- Al2ScN3 in Cm, ε_[100] = +1.2%, uniaxial: GGA-PBE strain energy per atom 0.972 meV per atom, uniaxial stress (tension positive) 2.266 GPa